Relaxed structures from a DFT study of vanadium on Mo's site in free-standing monolayer MoSi2N4

They can include metastable forms and reference structures, such as a clean host or a free molecule. Learned potentials proposed many of the starting structures, and made any amorphous part.

A slab (Mo35N144Si72V, charge -2, net moment 1 μB), relaxed in r2SCAN+rVV10:
252
Lattice="17.3378 0 0 -8.6689 15.015 0 0 0 23" pbc="T T F"
N 1.444 0.834 8.023
N 4.334 0.834 8.018
N 7.224 0.834 8.018
N 10.113 0.834 8.018
N 13.003 0.834 8.018
N 15.893 0.834 8.023
N 0 3.33 8.027
N 2.89 3.336 8.018
N 5.779 3.337 8.019
N 8.669 3.337 8.019
N 11.558 3.337 8.019
N 14.448 3.336 8.018
N -1.445 5.837 8.018
N 1.444 5.837 8.018
N 4.334 5.839 8.018
N 7.224 5.839 8.019
N 10.113 5.839 8.019
N 13.003 5.839 8.018
N -2.89 8.341 8.018
N 0 8.341 8.018
N 2.89 8.341 8.018
N 5.779 8.342 8.018
N 8.668 8.342 8.019
N 11.558 8.341 8.018
N -4.336 10.845 8.018
N -1.445 10.844 8.018
N 1.445 10.844 8.018
N 4.335 10.845 8.018
N 7.224 10.844 8.018
N 10.113 10.844 8.018
N -5.785 13.35 8.027
N -2.892 13.347 8.018
N 0 13.347 8.018
N 2.891 13.347 8.018
N 5.784 13.35 8.027
N 8.668 13.347 8.023
Si 2.885 1.666 8.53
Si 5.776 1.667 8.529
Si 8.669 1.667 8.528
Si 11.561 1.667 8.528
Si 14.452 1.665 8.53
Si -1.443 4.166 8.531
Si 1.442 4.166 8.531
Si 4.332 4.169 8.529
Si 7.223 4.17 8.529
Si 10.114 4.17 8.529
Si 13.005 4.169 8.529
Si -2.889 6.672 8.528
Si 0 6.671 8.528
Si 2.888 6.672 8.528
Si 5.778 6.674 8.528
Si 8.668 6.674 8.529
Si 11.559 6.674 8.528
Si -4.335 9.177 8.528
Si -1.445 9.176 8.528
Si 1.445 9.176 8.528
Si 4.335 9.177 8.528
Si 7.224 9.178 8.529
Si 10.113 9.178 8.529
Si -5.783 11.682 8.531
Si -2.892 11.679 8.528
Si 0 11.678 8.528
Si 2.891 11.679 8.528
Si 5.782 11.683 8.531
Si 8.669 11.684 8.53
Si -4.34 14.181 8.531
Si -1.447 14.18 8.528
Si 1.446 14.18 8.528
Si 4.339 14.181 8.531
Si -0.001 1.659 8.559
Si -7.232 14.185 8.559
Si 7.231 14.185 8.558
N 0 1.631 10.277
N 2.887 1.667 10.256
N 5.779 1.667 10.257
N 8.669 1.669 10.257
N 11.558 1.667 10.257
N 14.451 1.667 10.256
N -1.444 4.166 10.258
N 1.443 4.166 10.258
N 4.333 4.172 10.257
N 7.222 4.17 10.257
N 10.115 4.17 10.257
N 13.004 4.172 10.257
N -2.888 6.672 10.257
N 0 6.674 10.257
N 2.887 6.672 10.257
N 5.78 6.673 10.257
N 8.668 6.675 10.257
N 11.557 6.673 10.257
N -4.335 9.178 10.257
N -1.447 9.175 10.257
N 1.446 9.175 10.257
N 4.334 9.179 10.257
N 7.222 9.176 10.257
N 10.115 9.176 10.257
N -5.784 11.682 10.257
N -2.89 11.678 10.257
N 0 11.68 10.257
N 2.889 11.678 10.256
N 5.783 11.682 10.258
N 8.669 11.681 10.256
N -7.256 14.199 10.277
N -4.34 14.182 10.258
N -1.448 14.18 10.257
N 1.447 14.18 10.257
N 4.339 14.182 10.257
N 7.256 14.199 10.277
V 0 0 11.5
Mo 2.873 0.002 11.5
Mo 5.774 -0.001 11.5
Mo 8.669 -0.001 11.5
Mo 11.563 -0.001 11.5
Mo 14.464 0.002 11.5
Mo 1.438 2.488 11.5
Mo 4.331 2.501 11.5
Mo 7.223 2.501 11.5
Mo 10.114 2.501 11.5
Mo 13.006 2.501 11.5
Mo 15.899 2.488 11.5
Mo -2.887 5.001 11.5
Mo 0 5.001 11.5
Mo 2.887 5.001 11.5
Mo 5.777 5.005 11.5
Mo 8.669 5.005 11.5
Mo 11.56 5.005 11.5
Mo -4.334 7.508 11.5
Mo -1.445 7.506 11.5
Mo 1.444 7.506 11.5
Mo 4.333 7.508 11.5
Mo 7.223 7.509 11.5
Mo 10.114 7.509 11.5
Mo -5.781 10.014 11.5
Mo -2.891 10.011 11.5
Mo 0 10.01 11.5
Mo 2.89 10.011 11.5
Mo 5.781 10.014 11.5
Mo 8.669 10.013 11.5
Mo -4.338 12.514 11.5
Mo -1.446 12.512 11.5
Mo 1.446 12.512 11.5
Mo 4.338 12.515 11.5
Mo 7.233 12.525 11.5
Mo 10.104 12.525 11.5
N 0 1.631 12.723
N 2.886 1.667 12.744
N 5.779 1.667 12.743
N 8.669 1.669 12.743
N 11.558 1.667 12.743
N 14.451 1.667 12.744
N -1.444 4.166 12.742
N 1.443 4.166 12.742
N 4.333 4.172 12.743
N 7.222 4.17 12.743
N 10.115 4.17 12.743
N 13.004 4.172 12.743
N -2.888 6.672 12.743
N 0 6.674 12.743
N 2.887 6.672 12.743
N 5.78 6.673 12.743
N 8.669 6.675 12.743
N 11.557 6.673 12.743
N -4.335 9.178 12.743
N -1.447 9.175 12.743
N 1.446 9.175 12.743
N 4.334 9.179 12.743
N 7.222 9.176 12.743
N 10.115 9.176 12.743
N -5.784 11.682 12.742
N -2.889 11.678 12.743
N 0 11.68 12.743
N 2.889 11.678 12.743
N 5.783 11.682 12.742
N 8.668 11.681 12.744
N -7.257 14.199 12.722
N -4.34 14.182 12.742
N -1.448 14.18 12.743
N 1.447 14.18 12.743
N 4.339 14.182 12.742
N 7.256 14.199 12.722
Si -0.001 1.659 14.441
Si -7.232 14.185 14.441
Si 7.231 14.185 14.441
Si 2.885 1.666 14.47
Si 5.776 1.667 14.471
Si 8.669 1.667 14.472
Si 11.561 1.667 14.471
Si 14.452 1.666 14.47
Si -1.443 4.166 14.469
Si 1.442 4.166 14.469
Si 4.332 4.169 14.471
Si 7.223 4.17 14.471
Si 10.114 4.17 14.471
Si 13.005 4.169 14.471
Si -2.889 6.672 14.472
Si 0 6.671 14.472
Si 2.888 6.672 14.472
Si 5.778 6.674 14.471
Si 8.669 6.674 14.471
Si 11.559 6.674 14.472
Si -4.335 9.178 14.472
Si -1.445 9.176 14.472
Si 1.445 9.176 14.472
Si 4.335 9.178 14.472
Si 7.224 9.178 14.471
Si 10.113 9.178 14.471
Si -5.783 11.683 14.468
Si -2.892 11.679 14.472
Si 0 11.679 14.472
Si 2.891 11.679 14.472
Si 5.782 11.683 14.469
Si 8.668 11.684 14.469
Si -4.34 14.181 14.468
Si -1.447 14.18 14.472
Si 1.446 14.18 14.472
Si 4.339 14.181 14.469
N 1.444 0.834 14.976
N 4.334 0.834 14.981
N 7.224 0.834 14.982
N 10.113 0.834 14.982
N 13.003 0.834 14.982
N 15.893 0.834 14.977
N 0 3.33 14.973
N 2.89 3.336 14.982
N 5.779 3.337 14.981
N 8.669 3.337 14.981
N 11.558 3.337 14.981
N 14.447 3.336 14.982
N -1.445 5.837 14.982
N 1.444 5.837 14.982
N 4.334 5.839 14.982
N 7.224 5.839 14.981
N 10.113 5.839 14.981
N 13.003 5.839 14.982
N -2.89 8.341 14.982
N 0 8.341 14.982
N 2.89 8.341 14.982
N 5.779 8.342 14.981
N 8.669 8.342 14.981
N 11.558 8.342 14.981
N -4.336 10.845 14.982
N -1.445 10.844 14.981
N 1.445 10.844 14.982
N 4.335 10.845 14.982
N 7.224 10.844 14.981
N 10.113 10.844 14.981
N -5.785 13.35 14.972
N -2.892 13.347 14.982
N 0 13.347 14.982
N 2.891 13.347 14.982
N 5.784 13.35 14.973
N 8.668 13.348 14.976

A slab (Mo35N144Si72V, charge +1), relaxed in rev-vdW-DF2:
252
Lattice="17.4158 0 0 -8.7079 15.0825 0 0 0 23" pbc="T T F"
N 1.449 0.837 8.029
N 4.353 0.838 8.021
N 7.256 0.838 8.019
N 10.16 0.838 8.019
N 13.063 0.838 8.021
N 15.966 0.837 8.029
N 0 3.343 8.034
N 2.902 3.351 8.021
N 5.805 3.352 8.02
N 8.708 3.352 8.019
N 11.611 3.352 8.02
N 14.514 3.351 8.021
N -1.451 5.863 8.02
N 1.451 5.863 8.02
N 4.354 5.865 8.019
N 7.257 5.865 8.019
N 10.159 5.866 8.019
N 13.062 5.865 8.019
N -2.903 8.379 8.019
N 0 8.378 8.018
N 2.903 8.379 8.019
N 5.806 8.379 8.019
N 8.708 8.38 8.02
N 11.61 8.379 8.019
N -4.356 10.895 8.02
N -1.452 10.893 8.018
N 1.452 10.893 8.018
N 4.356 10.895 8.02
N 7.257 10.894 8.021
N 10.159 10.894 8.021
N -5.812 13.411 8.034
N -2.905 13.408 8.02
N 0 13.407 8.019
N 2.905 13.408 8.02
N 5.812 13.411 8.034
N 8.708 13.409 8.029
Si 0 1.667 8.543
Si 2.899 1.674 8.513
Si 5.804 1.675 8.511
Si 8.708 1.676 8.511
Si 11.612 1.675 8.512
Si 14.517 1.674 8.513
Si -1.45 4.186 8.515
Si 1.45 4.186 8.515
Si 4.353 4.188 8.511
Si 7.256 4.189 8.511
Si 10.16 4.189 8.511
Si 13.063 4.188 8.511
Si -2.902 6.702 8.511
Si 0 6.702 8.511
Si 2.902 6.702 8.511
Si 5.805 6.703 8.511
Si 8.708 6.704 8.511
Si 11.611 6.704 8.511
Si -4.355 9.218 8.511
Si -1.451 9.217 8.51
Si 1.451 9.217 8.51
Si 4.355 9.218 8.511
Si 7.257 9.219 8.511
Si 10.159 9.219 8.511
Si -5.808 11.734 8.515
Si -2.904 11.732 8.511
Si 0 11.731 8.51
Si 2.904 11.732 8.511
Si 5.808 11.734 8.515
Si 8.708 11.735 8.513
Si -7.264 14.249 8.543
Si -4.358 14.246 8.515
Si -1.453 14.245 8.511
Si 1.453 14.245 8.511
Si 4.358 14.246 8.515
Si 7.264 14.249 8.543
N 0 1.642 10.287
N 2.9 1.674 10.261
N 5.805 1.675 10.26
N 8.708 1.675 10.259
N 11.611 1.675 10.26
N 14.516 1.674 10.261
N -1.45 4.188 10.263
N 1.45 4.188 10.263
N 4.353 4.19 10.26
N 7.256 4.189 10.259
N 10.16 4.189 10.259
N 13.063 4.19 10.26
N -2.902 6.704 10.259
N 0 6.705 10.258
N 2.902 6.704 10.259
N 5.805 6.704 10.259
N 8.708 6.704 10.259
N 11.611 6.704 10.259
N -4.353 9.218 10.259
N -1.451 9.217 10.258
N 1.451 9.217 10.258
N 4.353 9.218 10.259
N 7.256 9.218 10.26
N 10.16 9.218 10.259
N -5.805 11.733 10.263
N -2.901 11.73 10.258
N 0 11.73 10.258
N 2.901 11.73 10.258
N 5.806 11.733 10.263
N 8.708 11.734 10.261
N -4.356 14.244 10.263
N -1.451 14.244 10.259
N 1.451 14.244 10.259
N 4.356 14.244 10.263
N -7.286 14.261 10.287
N 7.286 14.262 10.287
V 0 0 11.5
Mo 5.805 -0.001 11.5
Mo 11.611 -0.001 11.5
Mo -1.444 2.506 11.5
Mo 1.444 2.507 11.5
Mo 4.35 2.511 11.5
Mo 7.256 2.513 11.5
Mo 10.16 2.513 11.5
Mo 13.066 2.511 11.5
Mo -2.902 5.028 11.5
Mo 0 5.029 11.5
Mo 2.902 5.027 11.5
Mo 5.804 5.028 11.5
Mo 8.708 5.027 11.5
Mo 11.611 5.028 11.5
Mo -4.353 7.542 11.5
Mo -1.45 7.542 11.5
Mo 1.45 7.542 11.5
Mo 4.353 7.542 11.5
Mo 7.256 7.542 11.5
Mo 10.16 7.542 11.5
Mo -5.805 10.056 11.5
Mo -2.901 10.055 11.5
Mo 0 10.055 11.5
Mo 2.901 10.055 11.5
Mo 5.805 10.056 11.5
Mo 8.708 10.06 11.5
Mo -7.259 12.579 11.5
Mo -4.353 12.568 11.5
Mo -1.451 12.567 11.5
Mo 1.451 12.568 11.5
Mo 4.353 12.568 11.5
Mo 7.259 12.579 11.5
Mo -5.815 15.08 11.5
Mo 0 15.081 11.5
Mo 5.815 15.08 11.5
N 0 1.642 12.713
N 2.9 1.674 12.739
N 5.805 1.675 12.74
N 8.708 1.675 12.741
N 11.611 1.675 12.741
N 14.516 1.674 12.739
N -1.45 4.188 12.737
N 1.45 4.188 12.737
N 4.353 4.19 12.741
N 7.256 4.189 12.741
N 10.16 4.189 12.741
N 13.063 4.19 12.741
N -2.902 6.704 12.741
N 0 6.705 12.742
N 2.902 6.704 12.741
N 5.805 6.704 12.741
N 8.708 6.704 12.741
N 11.611 6.704 12.741
N -4.353 9.218 12.741
N -1.451 9.217 12.742
N 1.451 9.217 12.742
N 4.353 9.218 12.741
N 7.256 9.218 12.74
N 10.16 9.218 12.74
N -5.806 11.733 12.737
N -2.901 11.73 12.742
N 0 11.73 12.742
N 2.901 11.73 12.742
N 5.806 11.733 12.737
N 8.708 11.734 12.739
N -4.356 14.244 12.737
N -1.451 14.244 12.741
N 1.451 14.244 12.741
N 4.356 14.244 12.737
N -7.286 14.262 12.713
N 7.286 14.262 12.713
Si 0 1.667 14.458
Si 2.899 1.674 14.487
Si 5.804 1.675 14.489
Si 8.708 1.676 14.489
Si 11.612 1.675 14.489
Si 14.517 1.674 14.487
Si -1.45 4.186 14.485
Si 1.45 4.186 14.485
Si 4.353 4.188 14.489
Si 7.256 4.189 14.489
Si 10.16 4.189 14.489
Si 13.063 4.188 14.489
Si -2.902 6.702 14.489
Si 0 6.702 14.489
Si 2.902 6.702 14.489
Si 5.805 6.703 14.489
Si 8.708 6.704 14.489
Si 11.611 6.703 14.489
Si -4.355 9.218 14.489
Si -1.451 9.217 14.49
Si 1.451 9.217 14.49
Si 4.355 9.218 14.489
Si 7.257 9.219 14.489
Si 10.159 9.219 14.489
Si -5.808 11.734 14.485
Si -2.904 11.732 14.489
Si 0 11.731 14.49
Si 2.904 11.732 14.489
Si 5.808 11.734 14.485
Si 8.708 11.735 14.487
Si -7.264 14.249 14.457
Si -4.358 14.246 14.485
Si -1.453 14.245 14.489
Si 1.453 14.245 14.489
Si 4.358 14.246 14.485
Si 7.264 14.249 14.458
N 1.45 0.837 14.971
N 4.353 0.838 14.979
N 7.256 0.838 14.981
N 10.16 0.838 14.981
N 13.063 0.838 14.979
N 15.966 0.837 14.972
N 0 3.344 14.966
N 2.902 3.351 14.979
N 5.805 3.351 14.98
N 8.708 3.352 14.981
N 11.611 3.352 14.98
N 14.513 3.351 14.979
N -1.451 5.863 14.98
N 1.451 5.863 14.98
N 4.354 5.865 14.981
N 7.257 5.865 14.981
N 10.159 5.865 14.981
N 13.062 5.865 14.981
N -2.903 8.379 14.981
N 0 8.379 14.982
N 2.903 8.379 14.981
N 5.806 8.379 14.981
N 8.708 8.38 14.98
N 11.61 8.379 14.981
N -4.356 10.895 14.98
N -1.452 10.893 14.982
N 1.452 10.893 14.982
N 4.356 10.895 14.98
N 7.257 10.894 14.979
N 10.159 10.894 14.979
N -5.812 13.411 14.966
N -2.905 13.408 14.98
N 0 13.407 14.981
N 2.905 13.408 14.98
N 5.812 13.411 14.966
N 8.708 13.409 14.971

A slab (Mo35N144Si72V, net moment 1 μB), relaxed in rev-vdW-DF2:
252
Lattice="17.4158 0 0 -8.7079 15.0825 0 0 0 23" pbc="T T F"
N 1.45 0.837 8.021
N 4.353 0.838 8.014
N 7.256 0.838 8.013
N 10.159 0.838 8.013
N 13.063 0.838 8.014
N 15.966 0.837 8.021
N 0 3.344 8.026
N 2.902 3.351 8.014
N 5.805 3.352 8.013
N 8.708 3.352 8.013
N 11.611 3.352 8.013
N 14.513 3.351 8.014
N -1.451 5.863 8.014
N 1.451 5.863 8.014
N 4.354 5.865 8.013
N 7.257 5.865 8.013
N 10.159 5.865 8.013
N 13.062 5.865 8.013
N -2.903 8.379 8.013
N 0 8.379 8.012
N 2.903 8.379 8.013
N 5.806 8.379 8.013
N 8.708 8.38 8.013
N 11.61 8.379 8.013
N -4.356 10.894 8.013
N -1.452 10.893 8.012
N 1.452 10.893 8.012
N 4.356 10.894 8.014
N 7.257 10.894 8.014
N 10.159 10.894 8.014
N -5.812 13.41 8.026
N -2.905 13.408 8.013
N 0 13.407 8.013
N 2.905 13.408 8.014
N 5.812 13.411 8.026
N 8.708 13.408 8.021
Si 0 1.667 8.543
Si 2.899 1.674 8.515
Si 5.804 1.675 8.513
Si 8.708 1.675 8.512
Si 11.612 1.675 8.513
Si 14.517 1.674 8.515
Si -1.45 4.186 8.516
Si 1.45 4.186 8.516
Si 4.352 4.188 8.513
Si 7.256 4.189 8.512
Si 10.16 4.189 8.512
Si 13.063 4.188 8.513
Si -2.902 6.702 8.512
Si 0 6.702 8.512
Si 2.902 6.702 8.512
Si 5.805 6.704 8.512
Si 8.708 6.704 8.512
Si 11.611 6.704 8.512
Si -4.355 9.218 8.512
Si -1.451 9.217 8.512
Si 1.452 9.217 8.512
Si 4.355 9.218 8.512
Si 7.257 9.219 8.513
Si 10.159 9.219 8.513
Si -5.808 11.734 8.516
Si -2.904 11.732 8.512
Si 0 11.731 8.512
Si 2.904 11.732 8.512
Si 5.808 11.734 8.516
Si 8.708 11.735 8.514
Si -7.264 14.249 8.544
Si -4.358 14.245 8.516
Si -1.453 14.245 8.512
Si 1.453 14.245 8.512
Si 4.358 14.245 8.516
Si 7.264 14.249 8.543
N 0 1.642 10.283
N 2.9 1.674 10.258
N 5.805 1.675 10.257
N 8.708 1.675 10.256
N 11.611 1.675 10.257
N 14.516 1.674 10.258
N -1.45 4.188 10.26
N 1.449 4.188 10.26
N 4.353 4.189 10.257
N 7.256 4.189 10.256
N 10.16 4.189 10.256
N 13.063 4.19 10.257
N -2.902 6.704 10.256
N 0 6.705 10.256
N 2.902 6.704 10.256
N 5.805 6.704 10.256
N 8.708 6.704 10.256
N 11.611 6.704 10.256
N -4.353 9.218 10.256
N -1.451 9.217 10.256
N 1.451 9.217 10.256
N 4.353 9.218 10.256
N 7.256 9.218 10.257
N 10.16 9.218 10.257
N -5.806 11.733 10.259
N -2.902 11.73 10.256
N 0 11.731 10.256
N 2.902 11.73 10.256
N 5.806 11.734 10.259
N 8.708 11.734 10.258
N -4.357 14.244 10.259
N -1.452 14.244 10.256
N 1.452 14.244 10.256
N 4.357 14.244 10.259
N -7.286 14.262 10.283
N 7.286 14.262 10.283
V 0 0 11.5
Mo 5.804 -0.001 11.5
Mo 8.708 -0.001 11.5
Mo 11.612 -0.001 11.5
Mo -1.444 2.505 11.5
Mo 1.444 2.505 11.5
Mo 4.35 2.512 11.5
Mo 7.256 2.513 11.5
Mo 10.16 2.513 11.5
Mo 13.065 2.512 11.5
Mo -2.902 5.027 11.5
Mo 0 5.028 11.5
Mo 2.902 5.027 11.5
Mo 5.804 5.027 11.5
Mo 8.708 5.027 11.5
Mo 11.612 5.027 11.5
Mo -4.353 7.542 11.5
Mo -1.451 7.542 11.5
Mo 1.451 7.542 11.5
Mo 4.353 7.542 11.5
Mo 7.256 7.542 11.5
Mo 10.16 7.542 11.5
Mo -5.805 10.056 11.5
Mo -2.902 10.055 11.5
Mo 0 10.055 11.5
Mo 2.902 10.055 11.5
Mo 5.805 10.056 11.5
Mo 8.708 10.059 11.5
Mo -7.26 12.579 11.5
Mo -4.354 12.569 11.5
Mo -1.451 12.568 11.5
Mo 1.451 12.568 11.5
Mo 4.354 12.569 11.5
Mo 7.261 12.579 11.5
Mo -5.816 15.081 11.5
Mo 5.816 15.081 11.5
N 0 1.642 12.717
N 2.9 1.674 12.742
N 5.805 1.675 12.743
N 8.708 1.675 12.744
N 11.611 1.675 12.743
N 14.516 1.674 12.742
N -1.45 4.188 12.741
N 1.449 4.188 12.741
N 4.353 4.19 12.743
N 7.256 4.189 12.744
N 10.16 4.189 12.744
N 13.063 4.19 12.743
N -2.902 6.704 12.744
N 0 6.705 12.744
N 2.902 6.704 12.744
N 5.805 6.704 12.744
N 8.708 6.704 12.744
N 11.611 6.704 12.744
N -4.353 9.218 12.744
N -1.451 9.217 12.744
N 1.451 9.217 12.744
N 4.353 9.218 12.744
N 7.256 9.218 12.743
N 10.16 9.218 12.743
N -5.806 11.733 12.741
N -2.902 11.73 12.744
N 0 11.731 12.744
N 2.902 11.73 12.744
N 5.806 11.734 12.741
N 8.708 11.734 12.742
N -4.357 14.244 12.741
N -1.452 14.244 12.744
N 1.452 14.244 12.744
N 4.357 14.244 12.741
N -7.286 14.262 12.717
N 7.286 14.262 12.717
Si 0 1.667 14.457
Si 2.899 1.674 14.486
Si 5.803 1.675 14.487
Si 8.708 1.675 14.488
Si 11.612 1.675 14.488
Si 14.517 1.674 14.486
Si -1.45 4.185 14.484
Si 1.45 4.186 14.484
Si 4.352 4.188 14.488
Si 7.256 4.189 14.488
Si 10.16 4.189 14.488
Si 13.063 4.188 14.488
Si -2.902 6.702 14.488
Si 0 6.701 14.488
Si 2.902 6.702 14.488
Si 5.805 6.704 14.488
Si 8.708 6.704 14.488
Si 11.611 6.704 14.488
Si -4.355 9.218 14.488
Si -1.451 9.217 14.488
Si 1.451 9.217 14.488
Si 4.355 9.218 14.488
Si 7.257 9.219 14.487
Si 10.159 9.219 14.487
Si -5.808 11.734 14.484
Si -2.904 11.732 14.488
Si 0 11.731 14.488
Si 2.904 11.732 14.488
Si 5.808 11.734 14.484
Si 8.708 11.735 14.485
Si -7.264 14.249 14.457
Si -4.358 14.245 14.484
Si -1.453 14.245 14.488
Si 1.453 14.245 14.488
Si 4.358 14.246 14.484
Si 7.264 14.249 14.457
N 1.45 0.837 14.979
N 4.353 0.838 14.986
N 7.256 0.838 14.987
N 10.16 0.838 14.987
N 13.063 0.838 14.986
N 15.966 0.837 14.979
N 0 3.344 14.975
N 2.902 3.351 14.986
N 5.805 3.351 14.987
N 8.708 3.352 14.987
N 11.611 3.351 14.987
N 14.513 3.351 14.986
N -1.451 5.863 14.987
N 1.451 5.863 14.987
N 4.354 5.865 14.987
N 7.257 5.865 14.987
N 10.159 5.865 14.987
N 13.062 5.865 14.987
N -2.903 8.379 14.987
N 0 8.379 14.988
N 2.903 8.379 14.988
N 5.806 8.379 14.987
N 8.708 8.38 14.987
N 11.61 8.379 14.987
N -4.356 10.894 14.986
N -1.452 10.893 14.988
N 1.452 10.893 14.988
N 4.356 10.895 14.987
N 7.257 10.894 14.986
N 10.159 10.894 14.986
N -5.812 13.411 14.974
N -2.905 13.408 14.987
N 0 13.407 14.988
N 2.905 13.408 14.987
N 5.812 13.411 14.974
N 8.708 13.409 14.979
